When an O atom (of a hydroxyl; neighbours In at 2.09 Å (which has 5 O), In at 2.18 Å (5 O); H at 0.968 Å; 0.97 Å from the defect) at interstitial H (charge +1; as a hydroxyl; nearest metals In at 2.5 Å, In at 2.6 Å, Ga at 2.9 Å, In at 3.2 Å and In at 3.5 Å) in a-InGaZnO₄ at a low density of 5.53 g/cm³ (broadening width 1 eV, energies corrected to reproduce the experimental peak in ZnO) is calculated with r2SCAN with half a core hole (remark: not checked against measurements; a learned potential made the glass), the O K-edge σ_abs at peak 1 of 3 is 1.13 Mb, the σ_abs at O K-edge peak 2 of 3 is 0.92 Mb and the O K-edge XANES peak cross-section (peak 3 of 3) is 0.77 Mb.
When an O atom (neighbours Ga at 1.85 Å (which has 4 O), Ga at 1.86 Å (4 O), In at 2.16 Å (5 O)) in amorphous In-Ga oxide (In:Ga = 1:5) (defect-free, quenched sample 2, 1 eV broadening, energy scale calibrated to ZnO's measured peak) is calculated with LAK with a full core hole on r2SCAN geometries (remark: not checked against measurements; a learned potential made the glass), the O K-edge σ_abs at peak 1 of 4 is 1.17 Mb, the σ_abs at O K-edge peak 2 of 4 is 0.85 Mb, the O K-edge XANES peak cross-section (peak 3 of 4) is 0.56 Mb and the cross section at the 4th of 4 maxima in the O K-edge XANES is 0.36 Mb.
We ran LAK with a full core hole on r2SCAN geometries on an O atom (neighbours Ga at 1.91 Å (which has 5 O), Ga at 1.97 Å (5 O), In at 2.12 Å (6 O)) in amorphous In-Ga-Zn-O (In:Ga:Zn = 1:4:1) (quenched structure 8, no defects, broadening of 1 eV, energy axis shifted so the ZnO peak matches experiment) (remark: not checked against measurements; a learned potential made the glass) and found that its O K-edge σ_abs at peak 1 of 2 is 1.26 Mb and its σ_abs at O K-edge peak 2 of 2 is 0.59 Mb.
When an O atom (neighbours Ga at 1.85 Å (which has 4 O), Ga at 1.86 Å (4 O), In at 2.21 Å (4 O)) in indium gallium oxide (amorphous, 2 In per 1 Ga) (quenched structure 1, no defects, broadening of 1 eV, energy axis shifted so the ZnO peak matches experiment) is calculated with r2SCAN with a full core hole (remark: not checked against measurements; a learned potential made the glass), the O K-edge σ_abs at peak 1 of 3 is 1.23 Mb, the σ_abs at O K-edge peak 2 of 3 is 0.86 Mb and the O K-edge XANES peak cross-section (peak 3 of 3) is 0.38 Mb.
When an O atom (neighbours Zn at 1.90 Å (which has 4 O), Zn at 1.92 Å (4 O), Zn at 2.00 Å (3 O), Zn at 2.00 Å (4 O); 2.61 Å from the defect) at an O vacancy (charge 0; the missing O was bonded to 4 Zn; nearest metals Zn at 1.6 Å, Zn at 1.7 Å, Zn at 1.8 Å, Zn at 2.5 Å and In at 3.0 Å) in amorphous In-Zn oxide (In:Zn = 1:5) (1 eV broadening, energy scale calibrated to ZnO's measured peak) is calculated with r2SCAN with a full core hole (remark: not checked against measurements; a learned potential made the glass; it may ionize in a larger cell), the O K-edge σ_abs at peak 1 of 3 is 0.88 Mb, the σ_abs at O K-edge peak 2 of 3 is 1.10 Mb and the O K-edge XANES peak cross-section (peak 3 of 3) is 0.37 Mb.
We ran LAK with a full core hole on r2SCAN geometries on an O atom (neighbours In at 2.07 Å (which has 6 O), In at 2.07 Å (6 O), In at 2.15 Å (6 O)) in indium zinc oxide (amorphous, 5 In per 1 Zn) (quenched structure 2, no defects, broadening of 1 eV, energy axis shifted so the ZnO peak matches experiment) (remark: not checked against measurements; a learned potential made the glass) and found that its O K-edge σ_abs at peak 1 of 4 is 1.20 Mb, its σ_abs at O K-edge peak 2 of 4 is 0.62 Mb, its O K-edge XANES peak cross-section (peak 3 of 4) is 0.50 Mb and its cross section at the 4th of 4 maxima in the O K-edge XANES is 0.38 Mb.